Simulation summary

When monoclinic calcium zirconium titanium oxide CaZrTi2O7 (space group C2) is calculated with MACE-MPA-0 (machine-learned potential), the formation energy is -3.3 eV/atom. Measurements on CaZrTi2O7 (zirconolite, C2/c) find a formation enthalpy of -3713.8 kJ/mol (298.15 K, oxide melt solution calorimetry).

We ran r2SCAN+rVV10 on CaCo2Si2 (space group I4/mmm) (+3% uniaxial strain along [110]) and found that its calculated band gap is 0.0 eV.

We ran HSE06 hybrid DFT on tetragonal barium neodymium nitride BaNdN (space group P4/nmm) and found that its net magnetic moment is 1.0 μB/atom.

When AuCd-type PtNb (-1.6% uniaxial deformation along [001]) is calculated with HSE06 hybrid DFT, the calculated band gap is 0.0 eV. Experimentally, unstrained PtNb (phase not stated) has a band gap of 0 eV (a metal, no gap).

We ran PET-OMat-S (machine-learned potential) on orthorhombic intermetallic BaScZn4 (space group Pmmm) and found that its bulk modulus is 43 GPa.

We ran HISS+SOC on trigonal tin mercury sulfide SnHgS2 (space group P-3m1) and found that its calculated band gap is 0.5 eV.

We ran r2SCAN+D3(BJ) on trigonal potassium thorium bromide K2ThBr6 (space group P-31m) (-1% uniaxial deformation along [11-20]) and found that its calculated smallest direct gap is 4.516 eV.

When Li2InAlSeS3 (space group P1) is calculated with r2SCAN meta-GGA, the mean electron effective mass is 0.37 m_e.